First-principles data

When an O atom (neighbours In at 2.13 Å (which has 5 O), In at 2.16 Å (6 O), In at 2.21 Å (6 O), In at 2.35 Å (5 O)) in amorphous 3:2:1 indium-gallium-zinc oxide (pristine structure from quench run 4) is calculated with LAK ΔSCF on r2SCAN geometries (remark: not checked against measurements; a learned potential made the glass), the ΔBE(O 1s) relative to the O mean in the defect-free film is -0.31 eV.
When a defect pair of substitutional beryllium on the gallium site and substitutional sulfur on the oxygen site (BeGa–SO) in monoclinic gallia (charge +1, on the Ga site with 4 O at 1.84 to 1.87 Å and the O site with 3 Ga at 1.84 to 1.94 Å, atom: O with 1 S at 1.71 Å and 2 Ga at 1.93 to 2.12 Å, 1.7 Å from the defect) is calculated with HSE06 ΔSCF on r2SCAN geometries (remark: such values missed their lab check), the O 1s binding energy shift with respect to the corresponding site in the pristine bulk is 2.09 eV and the O 1s core-level shift with respect to the site-averaged pristine bulk value is 1.86 eV.
We ran PBEsol ΔSCF on HSE06 geometries on an added O atom (bonded to 1 H at 0.96 Å and 1 Si at 1.62 Å with an angle of 118°; 2.7 Å into the amorphous SiO2 from the interface) at a Si dangling bond (backed by three O) with added OH (charge 0; 2.6 Å into the amorphous SiO2 from the interface) in a stack of SiO2 film on the Si(001) substrate (remark: atoms' shifts narrowly missed their lab check; one small model of the interface) and found that its O 1s chemical shift from the average binding energy in the bulk-like region of the amorphous SiO2 in the absence of the defect is 0.25 eV, its oxygen 1s chemical shift excluding final-state screening, referred to the average photoemission line inside the amorphous SiO2 film without the defect is 0.06 eV and its ΔBE(O 1s), final-state component, w.r.t. avg. BE inside defect-free a-SiO2 is 0.19 eV.
We ran r2SCAN ΔSCF on r2SCAN+rVV10 geometries on an O atom (bonded to C and Al, and to Ge of the surface) of intact adsorbed AlMe2(OiPr) on clean Ge(100)-p(2×2) surface with asymmetric dimers (areal coverage of 0.78 per square nanometer) (remark: not checked against measurements) and found that its BE(O 1s) − BE(O 1s of O bonded to C and Al in AlMe2(OiPr) gas) is -0.10 eV, its initial-state part of the O 1s shift (relative to O bonded to C and Al in gaseous AlMe2(OiPr)) is 2.15 eV and its final-state (screening) part of the O 1s shift (relative to O bonded to C and Al in gaseous AlMe2(OiPr)) is -2.25 eV.
When an O atom (bonded to 1 S at 1.53 Å and 1 Ga at 1.92 Å with an angle of 131°; bonded to the added S; 3.4 Å into the amorphous InGaZnO4 from the interface) at an O vacancy with added S (charge +6; 2.8 Å into the amorphous InGaZnO4 from the interface) in a stack of amorphous SiO2 on an amorphous InGaZnO4 substrate is calculated with HSE06 ΔSCF (remark: atoms' shifts narrowly missed their lab check; one small model of the interface; includes a wider rearrangement of the stack; an unsure alignment; atoms move off their sites; the passivant doesn't stay bonded at the defect), the O 1s chemical shift from the average binding energy in the bulk-like region of the amorphous InGaZnO4 in the absence of the defect is 2.62 eV.
We ran r2SCAN ΔSCF on an O atom (neighbours Ga at 1.84 Å (which has 4 O), Ga at 1.85 Å (4 O), Zn at 2.06 Å (5 O); H at 2.27 Å; 2.27 Å from the defect) at an O vacancy with one H 2.9 Å away (charge -1; as H on metal; the missing O was bonded to 3 In; the metals nearest to the vacant site are In at 1.9 Å, In at 1.9 Å, In at 2.0 Å, Zn at 2.9 Å and Ga at 3.5 Å) in amorphous InGaZnO4 (cooled at 3 K/ps) (remark: not checked against measurements; a learned potential made the glass; metals trap two of the electrons, and in HSE06 such forms are almost never as stable as charge +1; includes a lasting rearrangement of the glass; without the cell's charged background, about 0.2 eV higher per unit of positive charge) and found that its ΔBE(O 1s) relative to the O mean in the defect-free film is -0.09 eV.
We ran r2SCAN ΔSCF on an O atom (of a hydroxyl; neighbours Ga at 1.91 Å (which has 4 O), Zn at 2.02 Å (4 O); H at 0.984 Å; 0.98 Å from the defect) at interstitial H (charge +1; as a hydroxyl; nearest metals Ga at 2.5 Å, Zn at 2.5 Å, Zn at 2.8 Å, Ga at 3.0 Å and Zn at 3.3 Å) in amorphous Ga-Zn oxide (Ga:Zn = 1:2) (remark: a learned potential made the glass; includes a lasting rearrangement of the glass; without the cell's charged background, about 0.2 eV higher per unit of positive charge) and found that its ΔBE(O 1s) relative to the O mean in the defect-free film is 1.36 eV.
We ran HSE06 ΔSCF on r2SCAN+rVV10 geometries on an O atom (in C9H17N2O3Zr; bonded to O and C; accepting an H bond from O) of the adsorbed product of the step O-Zr(C5H5)(NMe2)2* + O3 → O-Zr(C5H5)(NMe2)(NMeCH2-OOOH)* (earlier: ZrCp(NMe2)3 binds at O-H and loses NMe2 as HNMe2) on α-cristobalite SiO2(101) slab with single (Q3) silanols at a coverage of 4.9 nm⁻² (areal coverage of 0.61 per square nanometer) (remark: not checked against measurements; the product may have lower forms; less sure, as electrons probably drifted into a level that the hole pulls down) and found that its BE(O 1s) − BE(O 1s, O bonded to O in O3 gas) is -2.47 eV.
We ran r2SCAN ΔSCF on HSE06 geometries on an O atom (bonded to 2 Si at 1.61 to 1.62 Å with an angle of 163°; 2.7 Å from the defect's centre; 0.6 Å into the amorphous Si4O5N2 from the interface) at a regular Si-Si bond with added O (charge 0; 0.9 Å into the Si from the interface) in a stack of Si4O5N2 on Si(001) (remark: atoms' shifts narrowly missed their lab check; one small model of the interface) and found that its ΔBE (O 1s, same atom, with defect minus without) is 0.04 eV.
When an O atom (bonded to 1 Si at 1.62 Å, 1 Hf at 2.10 Å and 1 Zr at 2.42 Å; 3.1 Å from the defect's centre; at the interface) at an O vacancy with added 2 H (charge 0; 0.9 Å into the orthorhombic Hf0.5Zr0.5O2 from the interface) in a stack of orthorhombic Hf0.5Zr0.5O2(100) slab supported on non-crystalline SiO2 is calculated with HSE06 ΔSCF (remark: atoms' shifts narrowly missed their lab check; one small model of the interface; the alloy is an ordered stand-in), the ΔBE (O 1s, same atom, with defect minus without) is -0.29 eV.
We ran r2SCAN ΔSCF on HSE06 geometries on an O atom (bonded to 3 Hf at 2.02 to 2.38 Å and 1 Zn at 2.04 Å; 1.4 Å from the defect's centre; 3.5 Å into the amorphous HfO2 from the interface) at an O vacancy (charge +2; 3.1 Å into the amorphous HfO2 from the interface) in a stack of amorphous HfO2 on amorphous InGaZn4O7 (remark: atoms' shifts narrowly missed their lab check; one small model of the interface; includes a wider rearrangement of the stack) and found that its ΔBE (O 1s, same atom, with defect minus without) is 0.89 eV.
When a defect pair of substitutional barium on the hafnium site and substitutional niobium on the hafnium site (BaHf–NbHf) in monoclinic hafnium dioxide (P21/c) (charge -1, atom: O with 1 Nb at 1.87 Å, 1 Hf at 2.13 Å and 1 Ba at 2.59 Å, 1.9 Å from the defect) is calculated with r2SCAN ΔSCF (remark: such values missed their lab check), the O 1s binding energy shift with respect to the corresponding site in the pristine bulk is -0.07 eV, the O 1s core-level shift with respect to the site-averaged pristine bulk value is -0.31 eV, the initial-state term of ΔEB(O 1s) (defective minus perfect crystal, same site) is 0.32 eV and the final-state term of the O 1s CLS (referenced to the equivalent site in the defect-free bulk) is -0.39 eV.
When an O atom (bonded to 3 Al at 1.76 to 1.83 Å; 2.9 Å from the defect's centre; 3.3 Å into the amorphous Al2O3 from the interface) at an O vacancy with added H (charge +3; 1.6 Å into the amorphous Al2O3 from the interface) in a stack of amorphous Al2O3 film on a β-Ga2O3(-201) substrate is calculated with PBEsol ΔSCF on HSE06 geometries (remark: atoms' shifts narrowly missed their lab check; one small model of the interface; the glass has partly ordered; includes a wider rearrangement of the stack; atoms move off their sites; the passivant doesn't stay bonded at the defect), the ΔBE (O 1s, same atom, with defect minus without) is 1.14 eV, the ΔEB^initial(O 1s) vs. the same atom without the defect is 0.85 eV and the O 1s chemical shift due to final-state effects, relative to the same atom in the defect-free system is 0.29 eV.
We ran HSE06 ΔSCF on an O atom (bonded to 3 Zr at 2.11 to 2.23 Å; 4.4 Å from the defect's centre; 3.6 Å into the amorphous ZrO2 from the other interface) at an O vacancy (charge 0; 4.1 Å into the amorphous ZrO2 from the interface) in a stack of amorphous ZrO2 on an amorphous Al2O3 substrate (remark: atoms' shifts narrowly missed their lab check; one small model of the interface; includes a wider rearrangement of the stack) and found that its O 1s chemical shift from the average binding energy in the bulk-like region of the amorphous ZrO2 in the absence of the defect is -0.19 eV.
When an O atom (neighbours Ga at 1.82 Å (which has 4 O), Ga at 1.83 Å (4 O), In at 2.32 Å (5 O); 3.37 Å from the defect) at an O vacancy holding one H (charge +1; as H on metal; the missing O was bonded to 1 In and 2 Ga; nearest metals Ga at 1.9 Å, In at 2.2 Å, Ga at 2.3 Å, Ga at 3.1 Å and Ga at 3.7 Å) in a-In-Ga-O (cation ratio In:Ga = 1:2) is calculated with HSE06 ΔSCF on r2SCAN geometries (remark: not checked against measurements; a learned potential made the glass; without the cell's charged background, about 0.2 eV higher per unit of positive charge), the ΔBE(O 1s) relative to the O mean in the defect-free film is 0.12 eV.
We ran PBEsol ΔSCF on HSE06 geometries on an O atom (bonded to 2 Si at 1.63 to 1.64 Å with an angle of 119°; 3.6 Å from the defect's centre; 0.9 Å into the amorphous SiO2 from the interface at the Si face (0001) of 4H-SiC) at interstitial H (charge -1; 3.1 Å into the amorphous SiO2 from the interface at the Si face (0001) of 4H-SiC) in a stack of nitrided SiO2 film on the polar 4H-SiC surfaces (remark: atoms' shifts narrowly missed their lab check; one small model of the interface) and found that its O 1s chemical shift from the average binding energy in the bulk-like region of the amorphous SiO2 in the absence of the defect is -1.30 eV, its oxygen 1s chemical shift excluding final-state screening, referred to the average photoemission line inside the amorphous SiO2 film without the defect is -0.59 eV and its ΔBE(O 1s), final-state component, w.r.t. avg. BE inside defect-free a-SiO2 is -0.71 eV.
We ran r2SCAN ΔSCF on HSE06 geometries on an O atom (bonded to 1 Zn at 1.98 Å and 3 In at 2.14 to 2.36 Å; 4.6 Å from the defect's centre; 2.5 Å into the amorphous In3GaZn2O8 from the interface) at an O vacancy (charge +2; 5.2 Å into the amorphous In3GaZn2O8 from the interface) in a stack of amorphous Al2O3 on amorphous In3GaZn2O8 (remark: atoms' shifts narrowly missed their lab check; one small model of the interface; includes a wider rearrangement of the stack) and found that its O 1s chemical shift from the average binding energy in the bulk-like region of the amorphous In3GaZn2O8 in the absence of the defect is 0.37 eV.
When an O atom (neighbours Ga at 1.85 Å (which has 3 O), Ga at 1.92 Å (5 O), Ga at 1.99 Å (5 O); 3.5 Å from the defect) at an O vacancy holding one H (charge -1; as H on metal; the missing O was bonded to 2 Ga and 2 Zn; nearest metals Ga at 1.8 Å, Zn at 2.1 Å, Zn at 2.1 Å, Ga at 2.4 Å and Ga at 3.3 Å) in a-Ga-Zn-O (cation ratio Ga:Zn = 2:1) is calculated with HSE06 ΔSCF on r2SCAN geometries (remark: not checked against measurements; a learned potential made the glass; metals trap two of the electrons; includes a lasting rearrangement of the glass; without the cell's charged background, about 0.2 eV higher per unit of positive charge), the ΔBE(O 1s) relative to the O mean in the defect-free film is -0.83 eV.
When an O atom (neighbours In at 2.11 Å (which has 5 O), In at 2.12 Å (5 O), In at 2.23 Å (6 O), In at 2.27 Å (6 O); 3.8 Å from the defect) at an O vacancy (charge +2; the missing O was bonded to 3 In; nearest metals In at 1.9 Å, In at 2.1 Å, In at 3.0 Å, In at 3.6 Å and In at 3.7 Å) in amorphous In-Zn oxide (In:Zn = 5:1) is calculated with HSE06 ΔSCF on r2SCAN geometries (remark: not checked against measurements; a learned potential made the glass; includes a lasting rearrangement of the glass; without the cell's charged background, about 0.2 eV higher per unit of positive charge), the ΔBE(O 1s) relative to the O mean in the defect-free film is -0.10 eV.
We ran LAK ΔSCF on r2SCAN geometries on an O atom (of a hydroxyl; neighbours In at 2.21 Å (which has 6 O), In at 2.30 Å (5 O), In at 2.37 Å (6 O); H at 0.970 Å; 0.97 Å from the defect) at interstitial H (charge +1; as a hydroxyl; nearest metals In at 2.6 Å, In at 2.6 Å, In at 2.9 Å, In at 3.4 Å and In at 3.5 Å) in a-In-Zn-O (cation ratio In:Zn = 2:1) (remark: a learned potential made the glass; without the cell's charged background, about 0.2 eV higher per unit of positive charge) and found that its ΔBE(O 1s) relative to the O mean in the defect-free film is 2.02 eV.
We ran HSE06 ΔSCF on r2SCAN geometries on an O atom (neighbours Ga at 1.91 Å (which has 4 O), Zn at 2.10 Å (4 O), Zn at 2.17 Å (4 O), In at 2.26 Å (5 O); 2.95 Å from the defect) at interstitial H (charge -1; as H on metal; nearest metals Zn at 1.7 Å, Zn at 1.8 Å, Zn at 1.9 Å, Ga at 3.5 Å and In at 3.5 Å) in amorphous 2:1:3 indium-gallium-zinc oxide (remark: not checked against measurements; a learned potential made the glass; usually not the lowest form at this charge; includes a lasting rearrangement of the glass; without the cell's charged background, about 0.2 eV higher per unit of positive charge) and found that its ΔBE(O 1s) relative to the O mean in the defect-free film is 0.46 eV.
When an O atom (neighbours Ga at 1.85 Å (which has 5 O), Ga at 2.02 Å (5 O), In at 2.19 Å (6 O), In at 2.31 Å (6 O)) in a-In-Ga-O (cation ratio In:Ga = 1:1) (pristine structure from quench run 8) is calculated with HSE06 ΔSCF on r2SCAN geometries (remark: not checked against measurements; a learned potential made the glass), the ΔBE(O 1s) relative to the O mean in the defect-free film is -0.01 eV.
We ran HSE06 ΔSCF on r2SCAN+rVV10 geometries on an O atom (bonded to H and C, and to Si of the surface) of intact adsorbed EtOH on (2×2) adatom and rest-atom reconstruction of bare Si(111) (areal coverage of 0.65 per square nanometer) (remark: not checked against measurements; the real surface's full reconstruction is left out) and found that its O 1s core-level shift relative to O bonded to H and C in gaseous EtOH is 0.79 eV.
We ran HSE06 ΔSCF on r2SCAN+rVV10 geometries on an O atom (in HO2; bonded to O, and to 3 La of the surface) of the adsorbed product of the step OH* + H2O2 → OOH* + H2O on hydroxylated hexagonal La2O3(0001), with 10.0 OH per nm² (coverage 0.83 per nm²) (remark: its lab check passed, but had no case like this; one of several forms of this termination; the surface is metastable, as it has a lower form; the substrate's O line converged slowly; the product may have lower forms; a little less sure, as it converged slowly) and found that its ΔEB(O 1s) relative to the substrate line is 3.23 eV.